First-principles data

- tantalum metal in Im-3m, randomly located boron interstitial defects (B_i), 12.0 per 100 lattice sites, atoms at rest, averaged over directions: r2SCAN + Kubo-Greenwood on PBEsol geometries (remark: not checked against measurements) residual resistivity 65.2 μΩ cm, residual resistivity per defect concentration 5.4 μΩ cm per % of sites
- tungsten in Im-3m, randomly located carbon interstitial defects (C_i), 6.0 per 100 lattice sites, atoms at rest, averaged over directions: r2SCAN + Kubo-Greenwood on PBEsol geometries (remark: not checked against measurements; spin-orbit coupling, which is left out, would probably raise it) residual resistivity 40.9 μΩ cm, residual resistivity per defect concentration 6.8 μΩ cm per % of sites
- molybdenum disilicide in I4/mmm, antisite mixing between the sublattices, long-range order parameter 0.50, where 1 is ordered and 0 random, atoms at rest, averaged over directions: PBEsol + Kubo-Greenwood (remark: not checked against measurements; the true value may be far higher, owing to localization; the host has few or slow carriers, so it may be off severalfold; run without spin, though such a defect may be magnetic; the lattice partly rebuilt itself on relaxing; a cell changed shape, which a film might not allow) residual resistivity 283 μΩ cm
- rhodium metal in Fm-3m, randomly located carbon interstitial defects (C_i), 12.0 per 100 lattice sites, atoms at rest, averaged over directions: LDA + Kubo-Greenwood on PBEsol geometries (remark: not checked against measurements) residual resistivity 18.2 μΩ cm, residual resistivity per defect concentration 1.5 μΩ cm per % of sites
- trichromium silicide in Pm-3n, silicon atoms randomly occupying chromium lattice sites, 6.2 per 100 lattice sites, or 8% of the Cr sites, atoms at rest, averaged over directions: r2SCAN + Kubo-Greenwood on PBEsol geometries (remark: not checked against measurements) residual resistivity 72.7 μΩ cm, residual resistivity per defect concentration 12 μΩ cm per % of sites
- rhodium aluminide in Pm-3m, antisite mixing between the sublattices, long-range order parameter 0.75, where 1 is ordered and 0 random, atoms at rest, averaged over directions: PBEsol + Kubo-Greenwood (remark: not checked against measurements) residual resistivity 180 μΩ cm
- TaN in Fm-3m, randomly placed Cl atoms on N sites, 5.8 per 100 lattice sites, or 12% of the N sites, atoms at rest, averaged over directions: PBEsol + Kubo-Greenwood (remark: not checked against measurements; the perfect host distorts too; part may come from the host's own distortion; the lattice partly rebuilt itself on relaxing; a cell changed shape, which a film might not allow) residual resistivity 190 μΩ cm, residual resistivity per defect concentration 33 μΩ cm per % of sites
- Al3Ni2 in P-3m1, randomly located oxygen interstitial defects (O_i), 12.0 per 100 lattice sites, begun on the site that a DFT search chose, atoms at rest, averaged over directions: LDA + Kubo-Greenwood on PBEsol geometries (remark: not checked against measurements; the interstitials may not be on their most stable site; another site could change it twofold or more; many interstitials left their starting site; not fully relaxed) residual resistivity 137 μΩ cm, residual resistivity per defect concentration 11 μΩ cm per % of sites
- aluminum in Fm-3m, randomly located boron interstitial defects (B_i), 2.9 per 100 lattice sites, atoms at rest, averaged over directions: r2SCAN + Kubo-Greenwood on PBEsol geometries (remark: not checked against measurements) residual resistivity 8.0 μΩ cm, residual resistivity per defect concentration 2.8 μΩ cm per % of sites
- tungsten disilicide in I4/mmm, carbon atoms randomly occupying silicon lattice sites, 3.2 per 100 lattice sites, or 5% of the Si sites, atoms at rest, averaged over directions: PBEsol + Kubo-Greenwood (remark: not checked against measurements; over 15% unsure, as the sampled cells differ; the extrapolation to zero broadening is over 20% unsure; the cells have too few levels near the Fermi level for a sure extrapolation; the host has few or slow carriers, so it may be off severalfold; many defects may have changed form on relaxing) residual resistivity 29.8 μΩ cm, residual resistivity per defect concentration 9.4 μΩ cm per % of sites
- zirconium mononitride in Fm-3m, aluminum atoms randomly occupying zirconium lattice sites, 5.8 per 100 lattice sites, or 12% of the Zr sites, atoms at rest, averaged over directions: r2SCAN + Kubo-Greenwood on PBEsol geometries (remark: not checked against measurements) residual resistivity 27.5 μΩ cm, residual resistivity per defect concentration 4.8 μΩ cm per % of sites
- non-crystalline Cu65Si35, melt-quenched, atoms at rest: PBEsol + Kubo-Greenwood (remark: the same calculation in r2SCAN missed its lab check on glasses; a learned potential made the glass) residual resistivity 107 μΩ cm
- RuAl in Pm-3m, randomly placed Ru vacancies, 6.1 per 100 lattice sites, or 12% of the Ru sites, atoms at rest, averaged over directions: r2SCAN + Kubo-Greenwood on PBEsol geometries (remark: not checked against measurements) residual resistivity 41.8 μΩ cm, residual resistivity per defect concentration 6.8 μΩ cm per % of sites
- non-crystalline WC, melt-quenched, atoms at rest: LDA + Kubo-Greenwood on PBEsol geometries (remark: the same calculation in r2SCAN missed its lab check on glasses; some light atoms bonded to each other; a learned potential made the glass) residual resistivity 187 μΩ cm
- NbSi2 in P6222, randomly placed Nb atoms on Si sites, 5.8 per 100 lattice sites, or 9% of the Si sites, atoms at rest, averaged over directions: LDA + Kubo-Greenwood on PBEsol geometries (remark: not checked against measurements) residual resistivity 181 μΩ cm, residual resistivity per defect concentration 31 μΩ cm per % of sites
- ruthenium monosilicide in Pm-3m, randomly distributed Si vacancies, 2.8 per 100 lattice sites, or 6% of the Si sites, atoms at rest, averaged over directions: PBEsol + Kubo-Greenwood (remark: not checked against measurements; the extrapolation to zero broadening is over 20% unsure; may be somewhat high, as the method gives the perfect crystal a resistivity too) residual resistivity 10.7 μΩ cm, residual resistivity per defect concentration 3.8 μΩ cm per % of sites
- cobalt disilicide in Fm-3m, boron atoms randomly occupying silicon lattice sites, 5.8 per 100 lattice sites, or 9% of the Si sites, atoms at rest, averaged over directions: r2SCAN + Kubo-Greenwood on PBEsol geometries (remark: not checked against measurements; many defects may have changed form on relaxing) residual resistivity 141 μΩ cm, residual resistivity per defect concentration 24 μΩ cm per % of sites
- molybdenum in Im-3m, aluminum atoms randomly occupying molybdenum lattice sites, 12.0 per 100 lattice sites, atoms at rest, averaged over directions: LDA + Kubo-Greenwood on PBEsol geometries (remark: not checked against measurements) residual resistivity 77.3 μΩ cm, residual resistivity per defect concentration 6.4 μΩ cm per % of sites
- IrAl in Pm-3m, randomly placed interstitial N atoms, 6.1 per 100 lattice sites, begun on the site that a DFT search chose, atoms at rest, averaged over directions: PBEsol + Kubo-Greenwood (remark: not checked against measurements; spin-orbit coupling, which is left out, would probably raise it; the interstitials may not be on their most stable site; another site could change it twofold or more; many interstitials left their starting site; a cell changed shape, which a film might not allow; not fully relaxed) residual resistivity 102 μΩ cm, residual resistivity per defect concentration 17 μΩ cm per % of sites
- TiAl2 in Cmmm, titanium atoms randomly occupying aluminum lattice sites, 6.2 per 100 lattice sites, or 9% of the Al sites, atoms at rest, averaged over directions: LDA + Kubo-Greenwood on PBEsol geometries (remark: not checked against measurements; run without spin, though such a defect may be magnetic) residual resistivity 133 μΩ cm, residual resistivity per defect concentration 21 μΩ cm per % of sites
- tantalum disilicide in P6_222, randomly distributed Ta vacancies, 12.2 per 100 lattice sites, or 37% of the Ta sites, atoms at rest, averaged over directions: r2SCAN + Kubo-Greenwood on PBEsol geometries (remark: not checked against measurements) residual resistivity 187 μΩ cm, residual resistivity per defect concentration 15 μΩ cm per % of sites
- non-crystalline HfSi, melt-quenched, atoms at rest: PBEsol + Kubo-Greenwood (remark: the same calculation in r2SCAN missed its lab check on glasses; a learned potential made the glass) residual resistivity 194 μΩ cm
- zirconium trialuminide in I4/mmm, zirconium atoms randomly occupying aluminum lattice sites, D023 structure, 5.8 per 100 lattice sites, or 8% of the Al sites, atoms at rest, averaged over directions: LDA + Kubo-Greenwood on PBEsol geometries (remark: not checked against measurements) residual resistivity 147 μΩ cm, residual resistivity per defect concentration 25 μΩ cm per % of sites
- scandium trialuminide in Pm-3m, randomly located hydrogen interstitial defects (H_i), 12.0 per 100 lattice sites, begun on the site that a DFT search chose, atoms at rest, averaged over directions: LDA + Kubo-Greenwood on PBEsol geometries (remark: not checked against measurements; the interstitials may not be on their most stable site; another site could change it twofold or more) residual resistivity 20.7 μΩ cm, residual resistivity per defect concentration 1.7 μΩ cm per % of sites